crystal & case & method & remark & result \\
\hline
bare Ru(0001) & Br atom (in BrSi; bonded to Si) of reacted SiBr4 (split into BrSi (on Ru) and 3 × Br (on Ru)), coverage 0.99 per nm² & PBEsol ΔSCF on r²SCAN+rVV10 geometries & its lab check passed, but had no case like this; other products may be lower & Br 3d5/2 core-level binding energy relative to EF (calibrated against one experimental peak) 69.14 eV \\
amorphous HfO2 with 6.7 OH groups/nm² & Br atom (bonded to Hf, and to Hf of the surface) of intact adsorbed HfBr4, adsorbed at an areal density of 0.84/nm² & PBEsol ΔSCF on r²SCAN+rVV10 geometries & its lab check passed, but had no case like this; one small patch, and a learned potential made the glass & Br 3d5/2 BE (vs. E_vac of the adsorbate-free surface, one-point calibration to experiment) 73.31 eV \\
SiO2(101) (α-cristobalite, single SiOH: 4.9 nm⁻²) & Br atom (bonded to Zr; one of 4 alike) of intact adsorbed ZrBr4, adsorbed at an areal density of 0.61/nm² & r²SCAN ΔSCF on r²SCAN+rVV10 geometries & its lab check passed, but had no case like this & Br 3d5/2 BE (vs. E_vac of the adsorbate-free surface, one-point calibration to experiment) 74.63 eV \\
Ir(111), with a quarter layer of O in fcc hollows (2×2) & Br atom (bonded to 2 Ir of the surface; accepting an H bond from O) of reacted HBr (split into Br (on Ir) and H (on O)), coverage 0.98 per nm² & PBEsol ΔSCF on r²SCAN+rVV10 geometries & other products may be lower & Br 3d5/2 core-level binding energy relative to EF (calibrated against one experimental peak) 68.84 eV \\
bare TiN(100) surface & Br atom (bonded to Ti of the surface) of reacted HBr (split into Br (on Ti) and H (on Ti)), adsorbed at an areal density of 0.86/nm² & PBEsol ΔSCF on r²SCAN+rVV10 geometries & its lab check passed, but had no case like this; other products may be lower & Br 3d5/2 core-level binding energy relative to EF (calibrated against one experimental peak) 68.38 eV \\
2×1-reconstructed Si(100) slab with both atoms of every dimer singly H-terminated & Br atom (in Br3Hf; bonded to Hf; one of 3 alike) of the adsorbed product of the step Si-H* + HfBr4 → Si-HfBr3* + HBr, adsorbed at an areal density of 0.85/nm² & HSE06 ΔSCF on r²SCAN+rVV10 geometries & its lab check passed, but had no case like this; the product may have lower forms & Br 3d5/2 BE (vs. E_vac of the adsorbate-free surface, one-point calibration to experiment) 74.69 eV \\
clean Mo(110) surface & Br atom (bonded to Hf, and to Mo of the surface; one of 2 alike) of intact adsorbed HfBr4, adsorbed at an areal density of 0.89/nm² & r²SCAN ΔSCF on r²SCAN+rVV10 geometries & its lab check passed, but had no case like this; partly dissociated, with a bond stretched by over 18% & Br 3d5/2 core-level binding energy relative to EF (calibrated against one experimental peak) 69.53 eV \\
surface-hydroxylated (0001) α-Al2O3 (areal density of bridging OH = 15.3 nm⁻²) & Br atom (bonded to Ti; accepting an H bond from O; one of 4 alike) of intact adsorbed TiBr4, adsorbed at an areal density of 0.73/nm² & r²SCAN ΔSCF on r²SCAN+rVV10 geometries & its lab check passed, but had no case like this & Br 3d5/2 BE (vs. E_vac of the adsorbate-free surface, one-point calibration to experiment) 72.34 eV \\